First-principles data

| Crystal | Case | Theory | Remark | Core-level Si 2p binding-energy shift (relative to the mean line inside the Si without the defect) [eV] |
|---|---|---|---|---|
| SiO2 on Si(001) (model 3) | Si atom (bonded to 1 O at 1.61 Å, 1 F at 1.62 Å and 2 Si at 2.30 to 2.31 Å; bonded to the added F; 2.6 Å into the Si from the interface) at a regular Si-Si bond with added 2 F (charge 0; 0.6 Å into the Si from the interface) in a stack | r²SCAN ΔSCF on HSE06 geometries | atoms' shifts narrowly missed their lab check; one small model of the interface; atoms move off their sites; the frozen core made Si's shifts 12% too large in test molecules | 1.79 |